CdCl2-type NiCl2, freestanding sheet, 1 monolayer / r²SCAN0 / E_vac − E_CBM 3.04 eV
CoNiAl2 (P4/mmm, tetragonal), Ga at the Co position, 1 out of 8 / MACE-MPA-0 (machine-learned potential) / substitution energy 1.94 eV